HfTi2NiIr2Al3 [Amm2, no. 38] was studied in r2SCAN, where its zz component of the Hf electric-field-gradient tensor in its principal axis system equals 17.2 ×10²¹ V/m², its electric field gradient asymmetry η at the hafnium nucleus equals 0.38, its absolute value of the nuclear quadrupole coupling constant of hafnium equals 1398 MHz and its highest nuclear quadrupole resonance frequency of hafnium equals 295 MHz.

Within r2SCAN with HSE06 band edges, Cu_i in anatase TiO2 [I41/amd, no. 141] (under the most favorable growth conditions for the defect) (remark: further charges may be stable) is found to have a formation energy (EF = Eg/2) of -0.71 eV.

Within HSE06+SOC, holes in the valence band of PbC12N4H10Cl2 [P-1, no. 2] is found to have a maximum S²σ/τ at 900 K of 9.7 ×10¹⁰ W/(m K² s).

Within r2SCAN+SOC, MnZn3 [P63/mmc, no. 194] is found to have a Mn orbital moment for magnetization along the c axis of 0.011 Bohr magnetons and a Mn orbital magnetic moment (spin quantization axis along a) of 0.009 Bohr magnetons.

LaRh2P2 [P4/nmm, no. 129] was studied in r2SCAN, where its lowest bulk plasmon energy equals 16.56 eV.

Li2MgPaS4 [I-4m2, no. 119] was studied in r2SCAN, where its E_coh equals 4.58 eV atom⁻¹ and its crystallographic density Dx equals 4.16 g cm⁻³.

Al_Si in CaTiSiO5 [C2/c, no. 15] (under the most favorable growth conditions for the defect) was studied in r2SCAN with HSE06 band edges, where its formation energy (EF = Eg/2) equals 0.61 eV.

Within r2SCAN, Sr2CuAu [P21/m, no. 11] is found to have an absolute value of the nuclear quadrupole coupling constant of gold of 199 MHz and a highest nuclear quadrupole resonance frequency of gold of 108 MHz.